Calculated properties

Within r²SCAN, interstitial F in a stack of amorphous SiO₂ between TiN(001) electrodes with 1.7 extra O per nm² (2.0 Å from the outermost electrode layer at interface 1, areal density 8.6×10¹³ cm⁻²) (remark: one site in one model) is found to have an electron transfer to the electrode from the defect (QTAIM/Bader), number of electrons of -0.72, a d_min of the F atom (bond to Si) of 1.74 Å and a charge state of the F atom by Bader charge partitioning of -0.84 e.

Si on Hf's site in a stack of monoclinic HfO2(001) between TaN(001) electrodes (2.5 Å from the electrode's outer plane at interface 1, at a site bonded to 1 N + 6 O, 7.5×10¹³ per cm²) was studied in LAK (remark: one site in one model), where its electron transfer to the electrode from the defect (QTAIM/Bader), number of electrons equals 0.14 and its charge state of the Si atom by Bader charge partitioning equals 3.25 e.